Computed values

Task: estimate the one-shot HSE06 on r2SCAN+rVV10 orbitals and geometries result for a freestanding (101)-oriented HfO2 thin film 6 cation layers thick, cut from the ferroelectric orthorhombic Pca2_1 phase (polar c axis, 1 O²⁻ moved from the negative face to the positive face per 1×2 surface supercell of 73 Å²) (remark: this method missed its lab check; the k-mesh can miss a band edge).
Answer: E_vac − E_VBM(bulk) at the positive polar surface 7.77 eV and IE from the bulk valence band edge (P⁻ face) 7.50 eV

Task: estimate the one-shot HSE06 on r2SCAN+rVV10 orbitals and geometries result for a freestanding (101)-oriented ZrO2 thin film 8 cation layers thick, cut from the ferroelectric orthorhombic Pca2_1 phase (polarization along c, per 37 Å² cell: 2 H2O on each side, 1 H⁺ removed from the positive side and added to the negative side) (remark: not checked against measurements; sensitive to the arrangement of H; the k-mesh can miss a band edge).
Answer: ionisation potential at the positive polar surface 7.40 eV, E_vac − E_VBM at the negative polar surface 6.39 eV, EA of the positively polarized surface 1.84 eV, Eea (negatively polarised face) 0.83 eV and computed energy gap (counting any surface states) 5.56 eV

Q: What does one-shot HSE06 on r2SCAN+rVV10 orbitals and geometries give for a freestanding (011)-oriented Hf0.5Zr0.5O2 thin film 8 cation layers thick, cut from the ferroelectric orthorhombic Pca2_1 phase (polar axis: c, ordering: alternate Hf and Zr planes, adsorbate loading per face: 3 HF per 37 Å²) (remark: not checked against measurements; sensitive to the arrangement of H; the k-mesh can miss a band edge)?
A: The ionisation potential at the positive polar surface is 6.98 eV, the E_vac − E_VBM at the negative polar surface is 8.57 eV, the EA of the positively polarized surface is 2.36 eV, the Eea (negatively polarised face) is 3.95 eV and the computed energy gap (counting any surface states) is 4.62 eV.